Calculated properties

With TASK, we obtain for an O vacancy with added 2 H near the interface of amorphous Al2O3 on ZnO(11-20) (d_int = 0.5 Å (in ZnO, from interface #1)) (remark: one site in one model; one charge is only metastable; the passivant doesn't stay bonded at the defect; the same calculation in HSE06 missed its lab check) a transition level above valence band of ZnO (+3/+2) of -0.80 eV.